α-quartz SiO<sub>2</sub>, B<sub>Si</sub>–N<sub>O</sub>, lowest-energy configuration for each charge state by hybrid DFT (HSE06) (remark: the spin is unsure; the supercell may bias an open shell's anisotropy; its two charges lie on unlike sites or axes; not checked against measurements) => transition level above the valence band top at a hydrostatic volume change of -1.5% (+1/0) 2.396 eV, transition level above the valence band top at a hydrostatic volume change of +1.5% (+1/0) 2.249 eV, transition level above the valence band top at -2% biaxial strain in the (001) plane (+1/0) 2.671 eV, transition level above the valence band top at +2% biaxial strain in the (001) plane (+1/0) 1.905 eV, transition level above the valence band top at -1% strain under uniaxial stress along [100] in the most favourable orientation (+1/0) 2.504 eV, transition level above the valence band top at +1% strain under uniaxial stress along [100] in the most favourable orientation (+1/0) 2.276 eV
diamond-cubic Ge (Fd-3m), Cd on Ge's site, in its lowest form at each charge by hybrid DFT (HSE06) => transition level above the valence band top at a hydrostatic volume change of -1.5% (-1/-2) 0.267 eV, transition level above the valence band top at a hydrostatic volume change of +1.5% (-1/-2) 0.248 eV, transition level above the valence band top at -2% biaxial strain in the (001) plane in the most favourable orientation (-1/-2) 0.239 eV, transition level above the valence band top at +2% biaxial strain in the (001) plane in the most favourable orientation (-1/-2) 0.133 eV, transition level above the valence band top at -1% strain under uniaxial stress along [110] in the most favourable orientation (-1/-2) 0.240 eV, transition level above the valence band top at +1% strain under uniaxial stress along [110] in the most favourable orientation (-1/-2) 0.233 eV
AlN, Ca<sub>Al</sub>–Hf<sub>Al</sub>, lowest-energy configuration for each charge state by hybrid DFT (HSE06) (remark: not checked against measurements) => transition level above the valence band top at a hydrostatic volume change of -1.5% (0/-1) 5.364 eV, transition level above the valence band top at a hydrostatic volume change of +1.5% (0/-1) 5.285 eV, transition level above the valence band top at -2% biaxial strain in the (001) plane (0/-1) 5.550 eV, transition level above the valence band top at +2% biaxial strain in the (001) plane (0/-1) 5.079 eV, transition level above the valence band top at -1% strain under uniaxial stress along [100] in the most favourable orientation (0/-1) 5.363 eV, transition level above the valence band top at +1% strain under uniaxial stress along [100] in the most favourable orientation (0/-1) 5.276 eV
polar orthorhombic HfO<sub>2</sub> (Pca2<sub>1</sub>), N<sub>O</sub>–Y<sub>Hf</sub>, lowest-energy configuration for each charge state by hybrid DFT (HSE06) (remark: the supercell may bias an open shell's anisotropy; not checked against measurements) => transition level above the valence band top at a hydrostatic volume change of -1.5% (+1/0) 1.954 eV, transition level above the valence band top at a hydrostatic volume change of +1.5% (+1/0) 2.003 eV, transition level above the valence band top at -2% biaxial strain in the (001) plane (+1/0) 1.848 eV, transition level above the valence band top at +2% biaxial strain in the (001) plane (+1/0) 2.078 eV, transition level above the valence band top at -1% strain under uniaxial stress along [100] (+1/0) 1.927 eV, transition level above the valence band top at +1% strain under uniaxial stress along [100] (+1/0) 2.023 eV
α-quartz GeO<sub>2</sub>, Hf<sub>Ge</sub>–N<sub>O</sub>, lowest-energy configuration for each charge state by hybrid DFT (HSE06) (remark: the pair may not be bound; the supercell may bias an open shell's anisotropy; its two charges lie on unlike sites or axes; not checked against measurements) => transition level above the valence band top at a hydrostatic volume change of -1.5% (0/-1) 3.626 eV, transition level above the valence band top at a hydrostatic volume change of +1.5% (0/-1) 3.619 eV, transition level above the valence band top at -2% biaxial strain in the (001) plane (0/-1) 3.604 eV, transition level above the valence band top at +2% biaxial strain in the (001) plane (0/-1) 3.607 eV, transition level above the valence band top at -1% strain under uniaxial stress along [100] in the most favourable orientation (0/-1) 3.623 eV, transition level above the valence band top at +1% strain under uniaxial stress along [100] in the most favourable orientation (0/-1) 3.616 eV
MgO (Fm-3m), Ti on Mg's site next to interstitial H, in its lowest form at each charge by hybrid DFT (HSE06) (remark: the supercell may bias an open shell's anisotropy; not checked against measurements) => transition level above the valence band top at a hydrostatic volume change of -1.5% (0/-1) 5.653 eV, transition level above the valence band top at a hydrostatic volume change of +1.5% (0/-1) 5.501 eV, transition level above the valence band top at -2% biaxial strain in the (001) plane in the most favourable orientation (0/-1) 5.679 eV, transition level above the valence band top at +2% biaxial strain in the (001) plane in the most favourable orientation (0/-1) 5.417 eV, transition level above the valence band top at -1% strain under uniaxial stress along [110] in the most favourable orientation (0/-1) 5.580 eV, transition level above the valence band top at +1% strain under uniaxial stress along [110] in the most favourable orientation (0/-1) 5.509 eV
rutile SnO2 (P42/mnm), Ga on Sn's site next to Ga on Sn's site, in its lowest form at each charge by hybrid DFT (HSE06) (remark: the pair may not be bound; the supercell may bias an open shell's anisotropy; not checked against measurements) => transition level above the valence band top at a hydrostatic volume change of -1.5% (-1/-2) 1.435 eV, transition level above the valence band top at a hydrostatic volume change of +1.5% (-1/-2) 1.432 eV, transition level above the valence band top at -2% biaxial strain in the (001) plane (-1/-2) 1.437 eV, transition level above the valence band top at +2% biaxial strain in the (001) plane (-1/-2) 1.426 eV, transition level above the valence band top at -1% strain under uniaxial stress along [100] (-1/-2) 1.438 eV, transition level above the valence band top at +1% strain under uniaxial stress along [100] (-1/-2) 1.435 eV
hexagonal La<sub>2</sub>O<sub>3</sub> (P-3m1), Y<sub>La</sub>–Y<sub>La</sub>, lowest-energy configuration for each charge state by hybrid DFT (HSE06) (remark: the supercell may bias an open shell's anisotropy; its two charges lie on unlike sites or axes; not checked against measurements) => transition level above the valence band top at a hydrostatic volume change of -1.5% (0/-1) 5.222 eV, transition level above the valence band top at a hydrostatic volume change of +1.5% (0/-1) 5.162 eV, transition level above the valence band top at -2% biaxial strain in the (001) plane (0/-1) 5.287 eV, transition level above the valence band top at +2% biaxial strain in the (001) plane (0/-1) 4.965 eV, transition level above the valence band top at -1% strain under uniaxial stress along [100] in the most favourable orientation (0/-1) 5.160 eV, transition level above the valence band top at +1% strain under uniaxial stress along [100] in the most favourable orientation (0/-1) 5.157 eV
GaN, Fe<sub>Ga</sub>–P<sub>N</sub>, lowest-energy configuration for each charge state by hybrid DFT (HSE06) (remark: not checked against measurements) => transition level above the valence band top at a hydrostatic volume change of -1.5% (0/-1) 2.637 eV, transition level above the valence band top at a hydrostatic volume change of +1.5% (0/-1) 2.586 eV, transition level above the valence band top at -2% biaxial strain in the (001) plane (0/-1) 2.586 eV, transition level above the valence band top at +2% biaxial strain in the (001) plane (0/-1) 2.473 eV, transition level above the valence band top at -1% strain under uniaxial stress along [100] in the most favourable orientation (0/-1) 2.567 eV, transition level above the valence band top at +1% strain under uniaxial stress along [100] in the most favourable orientation (0/-1) 2.570 eV
beta-Ga2O3 (C2/m), C on O's site next to Sn on Ga's site, in its lowest form at each charge by hybrid DFT (HSE06) (remark: its two charges lie on unlike sites or axes; not checked against measurements) => transition level above the valence band top at a hydrostatic volume change of -1.5% (+1/-1) 3.219 eV, transition level above the valence band top at a hydrostatic volume change of +1.5% (+1/-1) 3.128 eV, transition level above the valence band top at -2% biaxial strain in the (001) plane (+1/-1) 3.102 eV, transition level above the valence band top at +2% biaxial strain in the (001) plane (+1/-1) 3.134 eV, transition level above the valence band top at -1% strain under uniaxial stress along [100] (+1/-1) 3.147 eV, transition level above the valence band top at +1% strain under uniaxial stress along [100] (+1/-1) 3.196 eV
zinc-blende ZnSe (F-43m), As on Se's site, in its lowest form at each charge by hybrid DFT (HSE06) (remark: not checked against measurements) => transition level above the valence band top at a hydrostatic volume change of -1.5% (0/-1) 0.573 eV, transition level above the valence band top at a hydrostatic volume change of +1.5% (0/-1) 0.591 eV, transition level above the valence band top at -2% biaxial strain in the (001) plane in the most favourable orientation (0/-1) 0.564 eV, transition level above the valence band top at +2% biaxial strain in the (001) plane in the most favourable orientation (0/-1) 0.538 eV, transition level above the valence band top at -1% strain under uniaxial stress along [110] in the most favourable orientation (0/-1) 0.560 eV, transition level above the valence band top at +1% strain under uniaxial stress along [110] in the most favourable orientation (0/-1) 0.572 eV
alpha-Al2O3 (R-3c), N on O's site next to Y on Al's site, in its lowest form at each charge by hybrid DFT (HSE06) (remark: the pair may not be bound; the supercell may bias an open shell's anisotropy; not checked against measurements) => transition level above the valence band top at a hydrostatic volume change of -1.5% (0/-1) 3.309 eV, transition level above the valence band top at a hydrostatic volume change of +1.5% (0/-1) 3.254 eV, transition level above the valence band top at -2% biaxial strain in the (001) plane (0/-1) 3.315 eV, transition level above the valence band top at +2% biaxial strain in the (001) plane (0/-1) 3.052 eV, transition level above the valence band top at -1% strain under uniaxial stress along [100] in the most favourable orientation (0/-1) 3.282 eV, transition level above the valence band top at +1% strain under uniaxial stress along [100] in the most favourable orientation (0/-1) 3.240 eV
ZnO, point defect Pt<sub>Zn</sub>, lowest-energy configuration for each charge state by hybrid DFT (HSE06) (remark: the spin is unsure; not checked against measurements) => transition level above the valence band top at a hydrostatic volume change of -1.5% (+1/0) 1.818 eV, transition level above the valence band top at a hydrostatic volume change of +1.5% (+1/0) 1.823 eV, transition level above the valence band top at -2% biaxial strain in the (001) plane (+1/0) 1.857 eV, transition level above the valence band top at +2% biaxial strain in the (001) plane (+1/0) 1.784 eV, transition level above the valence band top at -1% strain under uniaxial stress along [100] in the most favourable orientation (+1/0) 1.819 eV, transition level above the valence band top at +1% strain under uniaxial stress along [100] in the most favourable orientation (+1/0) 1.817 eV
4H-SiC, Cl<sub>C</sub>–P<sub>C</sub>, lowest-energy configuration for each charge state by hybrid DFT (HSE06) (remark: the pair may not be bound; its two charges lie on unlike sites or axes; not checked against measurements) => transition level above the valence band top at a hydrostatic volume change of -1.5% (+1/0) 2.470 eV, transition level above the valence band top at a hydrostatic volume change of +1.5% (+1/0) 2.428 eV, transition level above the valence band top at -2% biaxial strain in the (001) plane (+1/0) 2.473 eV, transition level above the valence band top at +2% biaxial strain in the (001) plane (+1/0) 2.252 eV, transition level above the valence band top at -1% strain under uniaxial stress along [100] in the most favourable orientation (+1/0) 2.389 eV, transition level above the valence band top at +1% strain under uniaxial stress along [100] in the most favourable orientation (+1/0) 2.407 eV
monoclinic ZrO<sub>2</sub>, N<sub>O</sub>–Ti<sub>Zr</sub>, lowest-energy configuration for each charge state by hybrid DFT (HSE06) (remark: the supercell may bias an open shell's anisotropy; not checked against measurements) => transition level above the valence band top at a hydrostatic volume change of -1.5% (+3/+2) 1.921 eV, transition level above the valence band top at -2% biaxial strain in the (001) plane (+3/+2) 1.916 eV, transition level above the valence band top at -1% strain under uniaxial stress along [100] (+3/+2) 1.959 eV, transition level above the valence band top at +1% strain under uniaxial stress along [100] (+3/+2) 1.985 eV
ZrHfO<sub>4</sub> (Pc), Ga<sub>Hf</sub>–W<sub>Hf</sub>, alloy with ordered site occupancies, energetically preferred defect structure taken separately for each charge by hybrid DFT (HSE06) (remark: the supercell may bias an open shell's anisotropy; not checked against measurements) => transition level above the valence band top at a hydrostatic volume change of -1.5% (0/-1) 3.866 eV, transition level above the valence band top at a hydrostatic volume change of +1.5% (0/-1) 3.786 eV, transition level above the valence band top at -2% biaxial strain in the (001) plane (0/-1) 3.869 eV, transition level above the valence band top at -1% strain under uniaxial stress along [100] (0/-1) 3.799 eV, transition level above the valence band top at +1% strain under uniaxial stress along [100] (0/-1) 3.845 eV
HfSiO<sub>4</sub> (I4<sub>1</sub>/amd), F<sub>O</sub>–N<sub>O</sub>, lowest-energy configuration for each charge state by hybrid DFT (HSE06) (remark: the supercell may bias an open shell's anisotropy; its two charges lie on unlike sites or axes; not checked against measurements) => transition level above the valence band top at a hydrostatic volume change of -1.5% (+1/0) 2.124 eV, transition level above the valence band top at a hydrostatic volume change of +1.5% (+1/0) 2.157 eV, transition level above the valence band top at -2% biaxial strain in the (001) plane (+1/0) 2.089 eV, transition level above the valence band top at +2% biaxial strain in the (001) plane (+1/0) 2.167 eV, transition level above the valence band top at -1% strain under uniaxial stress along [100] in the most favourable orientation (+1/0) 2.164 eV, transition level above the valence band top at +1% strain under uniaxial stress along [100] in the most favourable orientation (+1/0) 2.184 eV
ZnTe (F-43m), vacancy of Te next to a vacancy of Zn, in its lowest form at each charge by hybrid DFT (HSE06) (remark: not checked against measurements) => transition level above the valence band top at a hydrostatic volume change of -1.5% (0/-2) 1.589 eV, transition level above the valence band top at a hydrostatic volume change of +1.5% (0/-2) 1.744 eV, transition level above the valence band top at -2% biaxial strain in the (001) plane in the most favourable orientation (0/-2) 1.461 eV, transition level above the valence band top at +2% biaxial strain in the (001) plane in the most favourable orientation (0/-2) 1.643 eV, transition level above the valence band top at -1% strain under uniaxial stress along [110] in the most favourable orientation (0/-2) 1.575 eV, transition level above the valence band top at +1% strain under uniaxial stress along [110] in the most favourable orientation (0/-2) 1.662 eV
zinc-blende GaSb (F-43m), Cu on Ga's site, in its lowest form at each charge by hybrid DFT (HSE06) (remark: not checked against measurements) => transition level above the valence band top at a hydrostatic volume change of -1.5% (-1/-2) 0.186 eV, transition level above the valence band top at a hydrostatic volume change of +1.5% (-1/-2) 0.177 eV, transition level above the valence band top at -2% biaxial strain in the (001) plane in the most favourable orientation (-1/-2) 0.175 eV, transition level above the valence band top at +2% biaxial strain in the (001) plane in the most favourable orientation (-1/-2) 0.122 eV, transition level above the valence band top at -1% strain under uniaxial stress along [110] in the most favourable orientation (-1/-2) 0.173 eV, transition level above the valence band top at +1% strain under uniaxial stress along [110] in the most favourable orientation (-1/-2) 0.167 eV